Calculated properties

NbTa5C3 in Cm, tantalum-site vanadium (site 1 of 5), 20% V doping
functional: PBEsol
DOS within ~0.4 eV of EF: 0.396 states/eV per atom

Ti3WC4 in R-3m, Hf_Ti defect (site 2 of 2), 1-in-12 replacement
functional: r2SCAN
DOS within ~0.4 eV of EF: 0.255 states/eV per atom

moncheite (PtTe2)
functional: rev-vdW-DF2
DOS within ~0.4 eV of EF: 0.365 states/eV per atom

GeCSi6 in R3, Ga_Ge defect, 1-in-4 replacement
functional: PBE
DOS within ~0.4 eV of EF: 0.133 states/eV per atom

AuAg in R-3m, Cu_Ag defect, 1-in-16 replacement
functional: PBEsol
DOS within ~0.4 eV of EF: 0.287 states/eV per atom

CsCl-type FeTi, Ag_Fe defect, 1-in-16 replacement
functional: r2SCAN
DOS within ~0.4 eV of EF: 0.422 states/eV per atom

hexagonal SnMn3 in P63/mmc, Al_Sn defect, 1-in-6 replacement
functional: PBEsol
DOS within ~0.4 eV of EF: 1.337 states/eV per atom
degree of spin polarisation around EF: 29.55 %
net magnetic moment of the simulation cell (spin only): 30.05 μB
largest single-site spin moment (m_max): 1.688 μB

ordered Ge0.125Si0.875 in R3
functional: optB88-vdW
DOS within ~0.4 eV of EF: 0.114 states/eV per atom

Ni7Co2Fe2Mn in Pmmm, Cu_Ni defect (site 2 of 5), 14.3% Cu doping
functional: r2SCAN
DOS within ~0.4 eV of EF: 0.547 states/eV per atom
degree of spin polarisation around EF: -45.42 %
net magnetic moment of the simulation cell (spin only): 17.25 μB
largest single-site spin moment (m_max): 3.625 μB

TaHf3C4 in P-43m
functional: MS2
DOS within ~0.4 eV of EF: 0.299 states/eV per atom

Hf2SSeTe2 in Cm, neutral V_Se defect (site 1 of 2), calculated in a cell of 24 atoms
functional: PBE+D3(BJ)
DOS within ~0.4 eV of EF: 0.355 states/eV per atom

HfWO4 in P4/mmm, neutral W-on-Hf antisite, 24-atom cell
functional: PBEsol
DOS within ~0.4 eV of EF: 0.790 states/eV per atom

TiNbB4 in P6/mmm, neutral Nb vacancy, 24-atom cell
functional: r2SCAN
DOS within ~0.4 eV of EF: 0.166 states/eV per atom

HfTlAlBi2 in P-4m2
functional: PBEsol
DOS within ~0.4 eV of EF: 0.641 states/eV per atom

CuZnO2 in P3m1, neutral O vacancy (site 1 of 6), 48-atom cell
functional: r2SCAN+D3(BJ)
DOS within ~0.4 eV of EF: 0.564 states/eV per atom

Bi2Ni2HfSr in R3m, Al_Ni defect (4-fold site), 25% Al doping
functional: AM05
DOS within ~0.4 eV of EF: 0.383 states/eV per atom